formula; space group; system; method; remark; result
tetragonal Ca2ScSbO6; I4/m; -; GGA-PBEsol; -; formation energy -2.8 eV per atom
orthorhombic NaO; Immm; -3.6% biaxial (010) strain at constant perpendicular cell length; HSE06@PBE; -; theoretical band gap 3.9 eV
trigonal Al2B4N5P; P3m1; -; rev-vdW-DF2; doubtful: the gap is so narrow that the bands may be inverted; hole mass (harmonic mean over directions) 2.212 m_e
rhombohedral ordered NaTa0.5Nb0.5O3; R3; -; GGA-PBEsol; -; "elastic constant C33 220.6 GPa; elastic constant C44 51.82 GPa"
CdZnSe2; P3m1; -; PBE+D3(BJ); without LO-TO splitting; highest zone-center phonon frequency 212 cm⁻¹
MgGa3; Pm-3m; on the lattice of LuGa3; rev-vdW-DF2; -; bulk modulus 51 GPa
orthorhombic WO3; Cmcm; sheared by +3% between the [001] and [100] axes; r²SCAN; -; lowest optical phonon at the zone centre (negative if imaginary) 71.61 cm⁻¹
TiGeSi4N8; F-43m; -; PET-MAD-S 1.6+D3(BJ) (machine-learned potential); -; "longitudinal speed of sound in a polycrystal 10.48 km/s; transverse speed of sound in a polycrystal 6.233 km/s; elastic Debye temperature 992.9 K"
AgAlO2; P63/mmc; -; PBE0@PBE; -; theoretical smallest direct gap 4.947 eV
FeCl2; C2/m; +1.5% biaxial strain in the (001) plane; GGA-PBEsol; "not the ground state; doubtful"; density of states within about 0.4 eV of the Fermi level 1.016 states/eV per atom
monoclinic ordered PbS0.5Se0.5; C2/m; -; GGA-PBEsol; -; mean distance from the Pb site to its 6 nearest neighbours 2.998 Å
TiSnS4; -; two-dimensional structure; GGA-PBE; -; ionization potential 6.4 eV
hexagonal LiCuS; P63/mmc; ε_biax = +1% in the (0001) plane; HSE; -; theoretical smallest direct gap 1.699 eV
sinoite (Si2N2O); -; +3% biaxial (010) strain at constant perpendicular cell length; r²SCAN; -; theoretical band gap 4.8 eV
PdSi; Pmmn; on the lattice of NiSi; GGA-PBE; without LO-TO splitting; highest zone-center phonon frequency 493 cm⁻¹
rhombohedral ordered Ga0.625Al0.375P0.5As0.5; R3m; -; GGA-PBEsol; -; theoretical smallest direct gap 0.939 eV
In6TeS5; -; two-dimensional structure, uniaxial strain εxx = -0.75%, x ∥ shortest lattice vector; GGA-PBE; doubtful; ionization potential 6.3 eV
rhombohedral LaLuO3; R-3c; -; GGA-PBE; -; hole mass (harmonic mean over directions) 0.876 m_e
Sc2AlN3; I4/mmm; -; PET-OMat-S (machine-learned potential); -; lowest optical phonon at the zone centre (negative if imaginary) 42.32 cm⁻¹
orthorhombic TiTa2NbAl8; Imm2; -; GGA-PBE; doubtful: it includes the strain energy of another functional's geometry; formation energy -0.3 eV per atom
rhombohedral HfWTi3C5; R3m; ε_biax = -1% in the (0001) plane; PET-OMat-S (machine-learned potential); -; volume 11 Å³ per atom
trigonal Rb2PtC2; P-3m1; in the unit cell of K2PtC2; DFT-LDA; -; hole mass (harmonic mean over directions) 0.321 m_e
Sc2Ge2Te5; P-3m1; -1.5% biaxial strain in the (0001) plane; rev-vdW-DF2; -; volume 28 Å³ per atom
ZnSnBr6; -; two-dimensional structure, strained +1% along both in-plane axes; PW91; -; ionization potential 7.3 eV
trigonal ordered In0.5Al0.5N; P3m1; -; optB86b-vdW; -; mean electron effective mass 0.14 electron masses
Ga2AlPAs2; Cm; -; GGA-PBE; -; mean electron effective mass 0.09 electron masses
InCu2; P6/mmm; -; MACE-MPA-0 (machine-learned potential); -; volume 15 Å³ per atom
Fe2Co2BC; Pm; +3% uniaxial strain along [100]; GGA-PBE; -; net magnetic moment 0.7 μB per atom
RbKNb2O6; P4/mmm; +1.6% uniaxial strain along [001]; TPSS; doubtful; hole mass (harmonic mean over directions) 1.450 m_e
Eu5NiSn3; P63/mcm; -; PBE+U; -; net magnetic moment 3.9 μB per atom
trigonal In3P2Sb; P3m1; -; GGA-PBEsol; -; lowest optical phonon at the zone centre (negative if imaginary) 32.55 cm⁻¹
orthorhombic HfW3S4O4; Cmmm; +1.5% biaxial (001) strain at constant perpendicular cell length; GGA-PBE; -; "mean distance to the nearest neighbour 2.192 Å; shortest distance from S to its first shell of neighbours 2.415 Å; longest distance from S to its first shell of neighbours 2.491 Å"